Calculated properties

[PBE] SnSi4C5 in I-4m2, -0.75% biaxial strain in the (001) plane (remark: without LO-TO splitting): highest zone-center phonon = 873 cm⁻¹
[MACE-MPA-0 (machine-learned potential)] Ti3Ta3Al2C4 in P3m1: elastic constant C44 = 139.9 GPa
[MACE-MPA-0+D3(BJ) (machine-learned potential)] spinel magnesium gallate: formation energy = -2.37 eV per atom
[PBE] Ni3Cu3Sn2 in R-3m: lowest optical phonon at the zone centre (negative if imaginary) = 41.09 cm⁻¹
[PBE] nickel oxide (NiO) in R-3m: magnetic moment = 0.00 μB per atom
[MACE-MPA-0 (machine-learned potential)] FeNiB2 in I-4m2, -1.5% equibiaxial strain in (110): volume = 7.6 Å³ per atom
[LDA] InBP2 in R3m, -3.6% equibiaxial strain in (0001): calculated band gap = 0.00 eV
[PBEsol+SOC] rock salt cesium chloride, -1% equibiaxial strain in (001): energy relative to the unstrained cell = 1.283 meV/atom, mean in-plane stress, positive in tension = -0.416 GPa
[PBEsol] ordered Mg0.4Zn0.6S0.8Se0.2 in R3m, +3% equibiaxial strain in (0001): electron effective mass = 0.17 electron masses
[MACE-MPA-0 (machine-learned potential)] ZrSiC2 in P3m1, -2% biaxial strain in the (0001) plane: lowest optical phonon at the zone centre (negative if imaginary) = -54.72 cm⁻¹
[PET-MAD-S 1.6 (machine-learned potential)] TaTi2VSi4 in Pmm2, at 4 gigapascals: volume = 14.1 Å³ per atom
[PBE] Nb3MoSe8 in Pmm2, +3% biaxial strain in the (010) plane, other dimensions held (remark: doubtful: it includes the strain energy of another functional's geometry): energy relative to the unstrained cell = 7.999 meV/atom
[PET-OMAD-S (machine-learned potential)] Cd4CCl4 in I4/mmm: lowest optical phonon at the zone centre (negative if imaginary) = 44.43 cm⁻¹
[PBE+D3(BJ)] ordered InSe0.25S0.75 in P1, -1.5% equibiaxial strain in (001): calculated band gap = 0.56 eV
[PBE] HfTi2VS8 in P2/m: magnetic moment = 0.08 μB per atom
[PBEsol] lithium hafnate (Li2HfO3) in C2/c: mean distance from the Hf site to its 6 nearest neighbours = 2.073 Å